Computed values

We ran DFT-r2SCAN on Y at the Ta position in beta-TaNO (space group P21/c, No. 14) (sublattice concentration 1/8) and found that its substitution energy is 2.1 eV.